When manganese hopping between interstitial positions in rutile germania in P42/mnm (path: the lowest for long-range travel along one line, charge +3) is calculated with HSE06 (remark: the supercell may bias an open shell's anisotropy; not checked against measurements), the rate of change of the diffusion barrier with equibiaxial tensile strain in the (001) plane is -65 meV/% and the strain sensitivity of the diffusion (migration) barrier, ∂Em/∂ε, uniaxial stress along [100], tension positive is -18 meV/%.

We ran transition-state theory on ωB97M-V//r²SCAN+rVV10 on the etch step CH3Cl(g) → CH3 (on 1 N) + Cl (on 1 Si) (CH3Cl breaking its C-Cl bond) on Si3N4(0001) (β phase, bare surface) (1.50 nm² cell) (remark: not checked against measurements; the surface is metastable, as it has a lower form) and found that its log10(rate/s⁻¹) per free site, from the gas at 1 Torr and 250 °C is 1.1, its log10(rate/s⁻¹) per free site, from the gas at 1 Torr and 600 °C is 1.3, its log10 of the rate constant (s⁻¹) from the adsorbed state at 25 °C is -6.3, its log10 of the rate constant (s⁻¹) from the adsorbed state at 250 °C is 1.6 and its log10 of the rate constant (s⁻¹) from the adsorbed state at 600 °C is 5.9.

We ran rev-vdW-DF2 on (benzene)(1,3-cyclohexadiene)ruthenium adsorbed on Co(0001), with a full layer of H in fcc hollows (coverage 1.19 per nm², intact) (remark: not checked against measurements) and found that its adsorption energy (negative if bound) is -0.61 eV.

We ran r²SCAN-D4//ωB97X-D3(BJ) on the gas-phase ion-pair formation e⁻ + TaF3Cl2 → TaF2Cl2⁺ + F⁻ + e⁻ (remark: not checked against measurements) and found that its Eth (thermochemical, 0 K) is 9.82 eV.